{"formula": "bare, unpassivated (001) surface of the monoclinic polymorph of HfO₂", "case": "surface O atom (bonded to 2 Hf, and to Cl of the adsorbate; 0.1 Å above the adsorbate-free surface's top heavy atom) beside intact adsorbed Cl2, 0.95 nm⁻² coverage", "xc": "r2SCAN+rVV10", "remark": "the surface is metastable, as it has a lower form; partly dissociated, with a bond stretched by over 18%; at best metastable, as a reacted form is lower; a bond of the surface opens", "shortest bond length O-Hf [Å]": 2.11, "longest bond length O-Hf [Å]": 2.23, "bond length O-Cl (to the adsorbate) [Å]": 1.89}